Ru2LaGe2 (I4/mmm)
functional: PBE
product of resistivity and electron mean free path along the c direction: 9.938 10⁻¹⁶ Ω m²

MoWHfC2 (R3m)
functional: PBE
product of resistivity and electron mean free path along the c direction: 9.863 10⁻¹⁶ Ω m²

NiIr2Fe (P-6m2), using the FeCo2Ni cell parameters
functional: PBEsol
product of resistivity and electron mean free path along the c direction: 4.876 10⁻¹⁶ Ω m²

InCu5 (P-6m2)
functional: PBEsol
product of resistivity and electron mean free path along the c direction: 10.13 10⁻¹⁶ Ω m²

WNbS3Se (P3m1)
functional: PBE+D3(BJ)
product of resistivity and electron mean free path along the c direction: 127.7 10⁻¹⁶ Ω m²

AlCu (R-3m)
functional: PBE
product of resistivity and electron mean free path along the c direction: 9.442 10⁻¹⁶ Ω m²

PdIrGe (P4/nmm)
functional: PBE
product of resistivity and electron mean free path along the c direction: 13.05 10⁻¹⁶ Ω m²

Rh2SrP2 (I4/mmm)
functional: PBE
product of resistivity and electron mean free path along the c direction: 16.43 10⁻¹⁶ Ω m²